Compound, Symmetry, Case, Method, Result
cubic RhAl (rhodium aluminide), No. 221, Mg-on-Rh substitution, r2SCAN, "Bader charge on Mg 1.58 e; Mg site moment, m(Mg) 0 μB; V_rel 5.8 Å3; minimum Mg-Al distance 2.66 Å; minimum Mg-Rh distance 2.95 Å"
MgO (magnesium oxide), -, "F-on-O substitution paired with a N-on-O substitution, charge 0, atom: Mg with 1 N at 2.04 Å, 4 O at 2.04 to 2.13 Å and 1 F at 2.28 Å, 2.0 Å from the defect", r2SCAN, Mg Bader charge q (ground state) 1.65 e; shift in the QTAIM atomic charge of Mg from its value in the defect-free crystal -0.02 e